First-principles data

| Crystal | Symmetry | Case | Method | Result | measured |
|---|---|---|---|---|---|
| BiPTl2 | I-42d, tetragonal | - | DFT-PBEsol | density of states within about 0.2 eV of the Fermi level 0.141 states/eV per atom | - |
| MgAl4 | I4/m | - | DFT-r2SCAN | density of states within about 0.2 eV of the Fermi level 0.395 states/eV per atom; Drude plasma energy (mean over directions) 10.28 eV; Drude plasma energy (in the basal plane) 10.09 eV; Drude plasma energy (along c) 10.66 eV; resistivity times mean free path, ρλ (mean over directions) 6.565 10⁻¹⁶ Ω m²; resistivity times mean free path, ρλ (in the basal plane) 6.742 10⁻¹⁶ Ω m² | - |
| Hf4RhCu | P4/mmm | on the lattice of Hf4RhAu | r2SCAN+SOC | density of states within about 0.2 eV of the Fermi level 0.578 states/eV per atom | - |
| NiY2Zn | Fm-3m, cubic | - | HISS | density of states within about 0.2 eV of the Fermi level 0.472 states/eV per atom; mean Fermi velocity 5.949 10⁵ m/s | - |
| Cu | Fm-3m | -1% uniaxial strain along [110] | r2SCAN+D3(BJ) | density of states within about 0.2 eV of the Fermi level 0.281 states/eV per atom; mean Fermi velocity 11.47 10⁵ m/s; Drude plasma energy (mean over directions) 9.379 eV; resistivity times mean free path, ρλ (mean over directions) 6.462 10⁻¹⁶ Ω m²; energy relative to the unstrained cell 0.580 meV/atom; uniaxial stress, positive in tension -1.651 GPa | unstrained Cu (Fm-3m): plasma energy 9.3 eV (optical constants) |
| titanium (Ti) | Fddd, orthorhombic | - | DFT-r2SCAN | density of states within about 0.2 eV of the Fermi level 1.922 states/eV per atom; mean Fermi velocity 2.379 10⁵ m/s | - |
| InBSb2 | Pmm2 | - | DFT-PBEsol | density of states within about 0.2 eV of the Fermi level 0.418 states/eV per atom | - |
| Zr4RuCu | Cmmm | -1% biaxial strain in the (100) plane | DFT-r2SCAN | density of states within about 0.2 eV of the Fermi level 0.587 states/eV per atom; energy relative to the unstrained cell 2.438 meV/atom; mean in-plane stress, positive in tension -1.954 GPa | - |